[r²SCAN+U] rhombohedral barium chromium fluoride (BaCrF4) in R-3, no. 148: net magnetic moment = 0.67 μB per atom